Computed values

PbTl2Se2O8 [R-3m, rhombohedral] | SevenNet-0 (machine-learned potential) (remark: without LO-TO splitting) | ω_max(Γ): 828 cm⁻¹
BaCaNH [P63mc] | DD-r2SCANH | calculated bandgap: 2.98 eV
B2PAs [R3m, rhombohedral], (10-10) biaxial strain, ε = +2.4% | GFN1-xTB (tight binding) | atomic volume: 13.0 Å³/atom
α-tetrathiafulvalene (C6H4S4) [P21/c, monoclinic] | r2SCAN+D4 (remark: doubtful) | me*: 1.32 m₀
WNi2 [Cmcm, orthorhombic], (001) biaxial strain, ε = +1% | DFT-r2SCAN | calculated bandgap: 0.00 eV
W2Re2S7Te [Pm, monoclinic] | DFT (LDA) | mean density of states in a window of roughly ±0.4 eV centred on EF: 0.441 states/eV per atom
CaH2 [Fm-3m, cubic], (001) biaxial strain, ε = +0.5% | BLYP+D3 | strain energy per atom: 0.195 meV atom⁻¹ | avg. in-plane stress (+ = tension): 0.465 GPa
ScIr2Hf [Fm-3m, cubic] | SCAN | mean density of states in a window of roughly ±0.2 eV centred on EF: 0.735 states/eV per atom | ⟨vF⟩: 5.322 10⁵ m/s
Ag2MnSiS4 [I-42m, tetragonal], ferromagnetic alignment | DFT-PBEsol | total magnetic moment per atom: 0.62 Bohr magnetons per atom
SrCaPd2Cd4Si2 [C2, monoclinic] | DFT-r2SCAN | mean density of states in a window of roughly ±0.2 eV centred on EF: 0.471 states/eV per atom
Nb2O5 [Pnma, orthorhombic] | BLYP (remark: doubtful: it includes the strain energy of another functional's geometry) | formation energy: -2.72 eV atom⁻¹; vs measured: Nb2O5 (phase not stated): formation enthalpy = -1940 kJ/mol (298 K)
Zn2Si2AsP2Sb [P1, triclinic] | DFT-r2SCAN | formation energy: -0.24 eV atom⁻¹
Cs3Au2I [P4/mmm, tetragonal] | vdW-DF2 | atomic volume: 46.7 Å³/atom
CsGdS2 [P63/mmc] | DFT (LDA) | total magnetic moment per atom: 1.75 Bohr magnetons per atom
CaPdAuGa2 [I-4m2, tetragonal], P = 2.5 GPa | DFT-r2SCAN | atomic volume: 19.1 Å³/atom
ordered HgSe0.75S0.25 [P-43m, cubic] | DFT-HSE06 (remark: doubtful: it includes the strain energy of another functional's geometry) | formation energy: -0.28 eV atom⁻¹